Calculated properties

compound; space group; functional; E_form [eV/atom]
Pd3Tl2S2; R-3m; r2SCAN meta-GGA; -0.4
Ca2Pd4AuSb3; P-4m2, No. 115; r2SCAN meta-GGA; -0.7
CaAuAl3; I4mm; r2SCAN meta-GGA; -0.5
Ca3PaPu2N6; C2/m, No. 12; r2SCAN meta-GGA; -1.6